Task: estimate the optB88-vdW result for cubic SrBa3O4 in Pm-3m.
Answer: electron effective mass m* 0.49 m_e

Q: What does LDA give for tetragonal AlGaCu2Se4 in I-4 (uniaxial [100] strain of +3%)?
A: The electron effective mass m* is 0.06 m_e.

Task: estimate the rev-vdW-DF2 result for trigonal SnHfS3Se in P3m1 (uniaxial [1-100] strain of +2.4%).
Answer: electron effective mass m* 0.47 m_e

Q: What does PBEsol give for cubic Sc4ZnMgO8 in F-43m (uniaxial [001] strain of +1.2%)?
A: The electron effective mass m* is 0.55 m_e.

Q: What does PBE give for zircon-type LuVO4 in I41/amd (+1.5% uniaxial strain along [001])?
A: The electron effective mass m* is 1.17 m_e.

Q: What does GFN1-xTB (tight binding) give for a sheet of ZrPtS2Se2 (+3% uniaxial strain in its plane, at right angles to a shortest lattice vector) (remark: doubtful)?
A: The electron effective mass m* is 0.62 m_e.

Q: What does PBEsol give for rhombohedral LiKO8I2 in R-3m (5 GPa)?
A: The electron effective mass m* is 0.41 m_e.

Q: What does PBE give for rhombohedral Mg3PbS4 in R3m (1 GPa)?
A: The electron effective mass m* is 0.80 m_e.

Task: estimate the LDA result for hexagonal MoWSe4 in P-6m2 (+2% isotropic strain within the (0001) plane).
Answer: electron effective mass m* 0.68 m_e

Q: What does PBE give for monoclinic Sn3GeO8 in P2/m?
A: The electron effective mass m* is 0.16 m_e.

Q: What does PBEsol give for cubic Zr2La2O7 in Fd-3m (uniaxial [001] strain of -0.8%)?
A: The electron effective mass m* is 0.97 m_e.

Task: estimate the PBE result for rhombohedral Al2BiLaO6 in R32.
Answer: electron effective mass m* 0.33 m_e

Task: estimate the r2SCAN result for monoclinic Ga5InP3As3 in Cm (-2.25% biaxial strain parallel to (001), zero out-of-plane strain).
Answer: electron effective mass m* 0.15 m_e

Task: estimate the r2SCAN result for tetragonal TiAg2Cs2Se4 in P4_2/mcm.
Answer: electron effective mass m* 0.92 m_e

Q: What does GLLB-SC give for monoclinic Zn4S3Te in Cm?
A: The electron effective mass m* is 0.18 m_e.

Q: What does PBEsol give for trigonal ZnCdMgO3 in P3m1 (+2% isotropic strain within the (11-20) plane)?
A: The electron effective mass m* is 0.19 m_e.